[ωB97M-V/SMD//B3LYP-D4] reaction of the HF₂⁻ anion with Ga(OH)₂(H₂O)–OGa(OH)₂(H₂O) (model compound for Ga₂O₃) that cleaves the Ga–O linkage in water, 3 additional explicit water molecules, 1 M etchant, pathway in which the metal first binds the incoming group (remark: this method missed its lab check; the change with temperature is unreliable; the metal has fewer neighbors than in many solids, so may react far more easily than its film; the metal may hold too few waters; ωB97M-V's barriers on metals are below measured ones; forms with a further bridge, which can be much lower, were left out): Gibbs energy barrier at 80 °C (largest rise from the reactants or any minimum reached first) = 19.7 kJ/mol, log10 of the Eyring rate per bond in s⁻¹ (80 °C, 1 mol/L of etchant) = 10.0
[r2SCAN on r2SCAN+rVV10 geometries] hydroxylated wurtzite ZnO(0001), with 5.6 bridging OH per nm², Cl atom (bonded to Cl) of intact adsorbed Cl2, coverage 0.92 per nm² (remark: the slab has an unscreened polarization field; partly dissociated, with a bond stretched by over 18%; at best metastable, as a reacted form is lower; a bond of the surface opens): Bader charge of Cl (ground state) = -0.46 e
[DD-PBE0 on HSE06 geometries] beta-Ga₂O₃ (C2/m), rhodium atom occupying a gallium lattice site, charge +1, spin 1/2, on the Ga site with 6 O at a mean 2.00 Å, about Cs symmetry, nucleus: Ga with 6 O at 1.92 to 2.13 Å, 3.12 Å from the atom with the most spin, mean of 2 alike (remark: the isotropic part lacks core polarization): isotropic ⁶⁹Ga hyperfine coupling a = 12.1 MHz, axial ⁶⁹Ga hyperfine coupling b (A∥ = a + 2b) = 1.10 MHz
[r2SCAN on r2SCAN+rVV10 geometries] β-Si₃N₄ (0001) with surface densities of 6.0 nm⁻² for NH₂ and 6.0 nm⁻² for NH, O atom (in C5CrO5; bonded to C; 5.1 Å above the adsorbate-free surface's top heavy atom) of the adsorbed product of the step Cr(CO)6 → Cr(CO)5* + CO, adsorbed at an areal density of 0.67/nm² (remark: the product may have lower forms): Bader charge of O (ground state) = -1.17 e, Bader charge of O (with the core hole, counting its charge) = -0.67 e, adsorbate's gain of Bader electrons with the core hole (which overstates the charge transfer) = 0.14
[r2SCAN ΔSCF on r2SCAN+rVV10 geometries] bare Co(0001), N atom (bonded to C and N, and to Co of the surface) of intact adsorbed 1,2,4-triazole, coverage 1.19 per nm² (remark: not checked against measurements): core-level N 1s binding-energy shift (relative to N bonded to C and N in gaseous triazole, after adding the adsorbate-free surface's work function) = -0.62 eV, initial-state part of the N 1s shift (relative to N bonded to C and N in gaseous triazole, after adding the adsorbate-free surface's work function) = 2.32 eV, final-state (screening) part of the N 1s shift (relative to N bonded to C and N in gaseous triazole, after adding the adsorbate-free surface's work function) = -2.94 eV
[DD-PBE0] H interstitial in 1:1:1 (In:Ga:Mg) amorphous In-Ga-Mg oxide, 154-atom model no. 1, EF = E_CBM, chemical potential from ½H₂ (remark: a learned potential made the glass; not checked against measurements): formation energy at the most stable site (charge -1, counting only the hydride at -1) = -0.06 eV
[HSE06 on r2SCAN geometries] amorphous indium gallium zinc oxide with an atomic ratio of In:Ga:Zn = 3:2:1, O atom (bonded to 1 In, 1 Ga and 2 Zn; 2.67 Å from the defect) at interstitial H (charge -1; as H on metal; nearest metals Ga at 1.6 Å, In at 2.3 Å, Zn at 2.7 Å, In at 2.8 Å and In at 3.3 Å) (remark: such values missed their lab check; a learned potential made the glass; usually not the lowest form at this charge): quadrupole coupling C_Q of ¹⁷O = -1.71 MHz
[r²SCAN] SiC (P63mc), interstitial N at the C core of the basal 90° Shockley partial, 4H polytype, Burgers vector 1/3⟨1-100⟩, line along ⟨11-20⟩, glide plane (0001), core structure: glide set, with the double-period reconstruction, one defect per 12.3 Å of line: distance from N to its nearest atom (at the core, charge 0) = 1.43 Å, Löwdin charge of N (at the core, charge 0) = -0.72 e, Hirshfeld moment of N (at the core, charge 0) = 0.07 μB, distance of its best site from the core's centre (charge 0) = 0.4 Å, excess Voronoi volume of its best site in the clean core (charge 0) = -0.8 %
[ωB97X-D3(BJ)] gaseous YCl2(NHtBu), name: (tert-butylamido)dichloroyttrium: shortest Y-Cl distance (center to ligand) = 2.459 Å, longest Y-Cl distance (center to ligand) = 2.474 Å, Y-N distance = 2.106 Å, Cl-Y-Cl angle = 123 degrees, smallest Cl-Y-N angle = 112 degrees, largest Cl-Y-N angle = 125 degrees
[ωB97M-V/C-PCM//B3LYP-D4] aqueous HF₂⁻ attack on the Si-H bond of the silicon native oxide model cluster Si(OSiH₃)₂(SiH₃)-H in the presence of NH₄⁺, 3 more waters included explicitly, 1 mol dm⁻³ etchant with its components already associated, proceeds associatively (remark: this method missed its lab check): Gibbs energy barrier at 25 °C (largest rise from the reactants or any minimum reached first) = 69.0 kJ/mol, log10 of the Eyring rate per bond in s⁻¹ (25 °C, 1 mol/L of preassociated etchant) = 0.7
[DD-r2SCAN] anatase TiO₂, titanium vacancy defect, μ_tot(q = -1) = 1 μB, μ_tot(q = -2) = 0 μB, q = -1 in a metastable atomic configuration (remark: one charge is never the lowest (negative U)): transition level above valence band (-1/-2) = 1.96 eV, transition level below conduction band (-1/-2) = 2.01 eV
[G0W0@ωB97X-D3(BJ)//ωB97X-D3(BJ)] gaseous Te(SiMe3)Cl, name: chloro(trimethylsilyl)tellurium (remark: not checked against measurements): binding energy of occupied level 8 (counted from the highest, with levels of like energy grouped) = 14.8 eV, binding energy of occupied level 9 (counted from the highest, with levels of like energy grouped) = 15.8 eV, binding energy of occupied level 10 (counted from the highest, with levels of like energy grouped) = 19.2 eV, binding energy of occupied level 11 (counted from the highest, with levels of like energy grouped) = 22.4 eV, binding energy of occupied level 12 (counted from the highest, with levels of like energy grouped) = 23.3 eV, binding energy of occupied level 13 (counted from the highest, with levels of like energy grouped) = 24.8 eV
[ωB97M-V/SMD//B3LYP-D4] aqueous cleavage of the Si-N bond of Si(SiH3)(NH2)2-NHSiH3 (a cluster model of silicon-rich nitride) by HF with H3O⁺, 3 more waters included explicitly, 1 mol dm⁻³ etchant with its components already associated, proceeds associatively (remark: this method missed its lab check; in ωB97M-V/SMD it lies below a neighboring minimum, so is no barrier from that side): Gibbs energy of the second transition state relative to the separated reactants (2 H transfers, 25 °C) = -38.7 kJ/mol
[r²SCAN] amorphous InZnO_x (In/Zn = 1/1), Zn atom (bonded to 5 O; 3.51 Å from the defect) at interstitial H (charge -1; as a hydroxyl; nearest metals Zn at 2.5 Å, Zn at 2.7 Å, In at 2.8 Å, In at 2.8 Å and In at 3.0 Å) (remark: not checked against measurements; a learned potential made the glass; it may ionize in a larger cell; metals trap two of the electrons, and in HSE06 such forms are almost never as stable as charge +1; without the cell's charged background, about 0.2 eV higher per unit of positive charge; with the core hole its sign may differ): initial-state Zn 1s binding-energy shift (relative to its element's mean in the defect-free film) = -0.19 eV, initial-state Zn 1s binding-energy shift (relative to the same atom without the defect) = -0.11 eV
[r²SCAN] MgZn7Se8 (F-43m), interstitial H, an ordered alloy: Bader charge of the H atom (defect charge +1) = -0.10 e, Bader charge of the H atom (defect charge -1) = -0.60 e
[HSE06] HfZrO₄ (Pc), nitrogen atom occupying an oxygen lattice site complexed with an yttrium atom occupying a zirconium lattice site, polar orthorhombic phase, Hf and Zr in alternate (001) planes, charge +3, spin 1/2, on the O site with 1 Hf and 2 Zr at a mean 2.11 Å, about C1 symmetry, nucleus: Y with 7 O at 2.09 to 2.77 Å and 1 N at 2.35 Å, part of the defect, 2.35 Å from the atom with the most spin (remark: the isotropic part lacks core polarization): principal ⁸⁹Y hyperfine value (smallest in size) = -0.58 MHz, principal ⁸⁹Y hyperfine value (middle in size) = -0.68 MHz, principal ⁸⁹Y hyperfine value (largest in size) = -9.56 MHz
[r²SCAN] Co segregant at the Al-terminated Ir(111)/α-Al₂O₃(0001) coincidence interface, solute on the most open Ir site, one per 0.77 nm², 3:1 cell match, 30° rotation, Al₂O₃ strain -1.1% and -1.1% (remark: not checked against measurements; an idealized interface, with no sites tried inside the Al2O3; the cell's two interfaces act on each other across the thin layer): segregation energy from a substitutional site in bulk Ir (negative if bound) = -0.21 eV
[harmonic transition-state theory on r2SCAN+rVV10//rev-vdW-DF2] SiH₂I₂* → SiH₂I* + I* on Si-terminated NiSi₂(111) with 6.1 I nm⁻² preadsorbed, 1.15 nm² of surface per periodic cell (remark: the same calculation in rev-vdW-DF2 missed its lab check on clean surfaces' barriers): log10 of the forward rate constant in s⁻¹ (200 °C) = 4.4, log10 of the forward rate constant in s⁻¹ (300 °C) = 5.8, log10 of the forward rate constant in s⁻¹ (400 °C) = 6.7, log10 of the backward rate constant in s⁻¹ (300 °C, per site at unit coverages) = 5.5, log10 of the reaction probability per collision from the gas (300 °C, if the layer doesn't block it) = -5.8
[r2SCAN on HSE06 geometries] monoclinic HfO₂ (P2₁/c), tin atom occupying a hafnium lattice site complexed with a tantalum atom occupying a hafnium lattice site, charge 0, spin 1/2, about C1 symmetry, nucleus: O with 3 Hf at 2.10 to 2.21 Å and 1 Sn at 2.36 Å, 2.36 Å from the atom with the most spin (remark: this charge is never the stable one): quadrupole coupling eQVzz/h of ¹⁷O = -1.50 MHz, net spin on the atom (in its Voronoi cell) = 0.058 electrons
[r²SCAN] polar orthorhombic (Pca21) HfO2 with Sc on 6.25% of the cation sites and Mo on 3.12% of the cation sites, stress-free, one quasi-random Hf29Sc2MoO64 cell (remark: not checked against measurements): lattice constant a = 5.247 Å, lattice constant b = 5.021 Å, lattice constant c = 5.055 Å
[r2SCAN-D4//ωB97X-D3(BJ)] association complex formed by NiCl₂ and Zn(C₂H₅)₂ in the gas phase before they exchange ligands to yield Ni(C₂H₅)Cl and Zn(C₂H₅)Cl, triplet state (remark: not checked against measurements): enthalpy at 298 K relative to the separated reactants = -20.0 kJ/mol
[r2SCAN molecular dynamics] WSe₂, Se primary knock-on atom (PKA), 2H, 3-fold W-coordinated PKA, 150 atoms, T = 0 K, r2SCAN+rVV10 lattice constants, PKA direction [0.7 0.3 -1 0.48] at 31° to a bond, impact parameter 0.9 Å on the Se atom 4.6 Å ahead, one run, E_PKA = 67.5 eV: potential energy over the perfect crystal's (at 6.21 fs) = 7.41 eV, potential energy over the perfect crystal's (at 8.09 fs) = 13.56 eV, potential energy over the perfect crystal's (at 12.27 fs) = 25.33 eV, potential energy over the perfect crystal's (at 18.28 fs) = 19.88 eV, potential energy over the perfect crystal's (at 28.27 fs) = 18.41 eV, potential energy over the perfect crystal's (at 41.34 fs) = 26.38 eV
[r2SCAN on HSE06 geometries] monoclinic ZrO₂ (P2₁/c), chlorine atom occupying an oxygen lattice site complexed with a magnesium atom occupying a zirconium lattice site, charge -2, spin 1/2, on the O site with 3 Zr at a mean 2.09 Å, about C1 symmetry, nucleus: Zr with 7 O at 2.03 to 2.28 Å, 3.98 Å from the atom with the most spin: net spin on the atom (in its Voronoi cell) = 0.029 electrons
[r2SCAN+rVV10] α-cristobalite SiO2(101) with 4.9 single silanols per nm², band of the O-H stretch of hydrogen-bonded OH bonded to Hf (one mode per cell) at the reacting site after the step O-Hf(C5H5)2Cl* + H2O → O-Hf(C5H5)2(OH)* + HCl (earlier: HfCp2Cl2 binds at O-H and loses Cl as HCl), 1.6 nm² cell (remark: such values missed their lab check in r2SCAN+rVV10; the product may have lower forms): harmonic wavenumber = 3705 cm-1, harmonic wavenumber with D in place of H = 2697 cm-1
[r²SCAN] near-interface Si dangling bond with three Si back-bonds at HfSiO₄/Si(001), 0.5 Å into the Si from interface 2, the lower (001) face of Si against HfSiO4, total charge 0, reaction: Si• + H2O → Si-OH + H (remark: one path at one site in one model; the released atom ends up bonded, not free; an end point may not be fully relaxed; more than one step, with one saddle converged; the path dips below its end; not checked against measurements): reverse barrier = 1.10 eV
[r2SCAN on r2SCAN+rVV10 geometries] glassy Si₂N₂O, reaction Si-O + H2S → Si-SH + H-O of one molecule with one Si-O bond, a single typical 1.64 Å bond between the attacked Si (bound to 1 O, 3 N) and the leaving O (bound to 2 Si, bond angle 114°) (remark: barely checked against measurements; a learned potential made the glass; probably about 0.2 eV too low, to judge by coupled cluster on molecules; the highest of 2 saddles; the attacked bond doesn't fully break): transition-state energy (relative to the free gas and the empty glass) = 4.01 eV
[harmonic transition-state theory on r2SCAN+rVV10//rev-vdW-DF2] the reaction Rh(cod)(Cp)* + O* → Rh(cyclo[CCHCHCHCH])(cod)* + OH* on Rh(211) precovered with 7.9 O per nm², 1.78 nm² cell, cod: 1,5-cyclooctadiene (remark: the same calculation in rev-vdW-DF2 missed its lab check on clean surfaces' barriers; the surface itself rearranges; the layer rearranges into a higher form than its reference, and a lower one may exist; an adsorbate's ring lies on the surface, and has nearly left its metal; the slab's lower magnetic state isn't used; may be too fast, as any rise to the separated fragments isn't counted): log10 of the forward rate constant in s⁻¹ (200 °C, per site at unit coverages) = 2.3, log10 of the forward rate constant in s⁻¹ (300 °C, per site at unit coverages) = 4.2, log10 of the forward rate constant in s⁻¹ (400 °C, per site at unit coverages) = 5.6
[HSE06] O vacancy with added H near the interface of monoclinic HfO₂(001) on amorphous SiO₂, 1.5 Å inside the m-HfO₂ layer, measured from interface 1 (remark: one site in one model): net spin moment (charge state 0) = 1 μB, length of the H atom's shortest bond, to Hf (charge state 0) = 2.008 Å, intrinsic atomic orbital (IAO) charge of the H atom (charge state 0) = -0.33 e, largest Hirshfeld spin of one atom, on Hf (charge state 0) = 0.50 μB
[LAK with a full core hole on r2SCAN geometries] amorphous In-Ga oxide (In:Ga = 2:1), O atom (neighbours Ga at 1.94 Å (which has 5 O), Ga at 2.07 Å (5 O), In at 2.08 Å (5 O), In at 2.36 Å (6 O)), defect-free, quenched sample 4, 1 eV broadening, energy scale calibrated to ZnO's measured peak (remark: not checked against measurements; a learned potential made the glass): peak cross-section of the O K-edge absorption (1st of 3 peaks) = 0.95 Mb, peak cross-section of the O K-edge absorption (2nd of 3 peaks) = 0.62 Mb, peak cross-section of the O K-edge absorption (3rd of 3 peaks) = 0.82 Mb
[RPBE + harmonic transition-state theory on rescaled rev-vdW-DF2 geometries and vibrations] outward diffusion of Cl at the Al-terminated γ-TiAl(110) surface, indices of the four-atom cell, 1.5 Cl atoms/nm², from its most stable site 2.15 to 5 Å deep to that up to 2.15 Å deep (remark: not checked against measurements; metastable, as a structure with a displaced host atom lies lower; the saddle leads to a state with a displaced host atom): log10 of the rate constant in s⁻¹ (200 °C) = -2.1, log10 of the rate constant in s⁻¹ (300 °C) = 0.5, log10 of the rate constant in s⁻¹ (400 °C) = 2.4
[r²SCAN] alpha-Al₂O₃ (R3̄c), germanium atom occupying an aluminum lattice site complexed with an oxygen vacancy defect, overall spin moment 1 μB when the defect charge is 0, 0 μB when it is -1 (remark: such values missed their lab check): relaxation energy (charge 0, from the geometry of charge -1) = 1.25 eV, Huang Rhys factor (charge 0, from the geometry of charge -1) = 21, effective phonon energy (charge 0, along the 0/-1 configuration coordinate) = 50 meV, relaxation energy (charge -1, from the geometry of charge 0) = 1.26 eV, Huang Rhys factor (charge -1, from the geometry of charge 0) = 20, effective phonon energy (charge -1, along the 0/-1 configuration coordinate) = 52 meV
[r²SCAN] amorphous GaZnO_x (Ga/Zn = 1/1), O atom (bonded to 2 Ga and 1 Zn; 3.68 Å from the defect) at interstitial H (charge -1; as a hydroxyl; nearest metals Zn at 2.4 Å, Ga at 2.4 Å, Zn at 2.4 Å, Zn at 2.6 Å and Ga at 3.2 Å) (remark: not checked against measurements; a learned potential made the glass; metals trap two of the electrons; includes a lasting rearrangement of the glass; without the cell's charged background, about 0.2 eV higher per unit of positive charge; with the core hole its sign may differ): initial-state O 1s binding-energy shift (relative to its element's mean in the defect-free film) = -0.15 eV, initial-state O 1s binding-energy shift (relative to the same atom without the defect) = -0.14 eV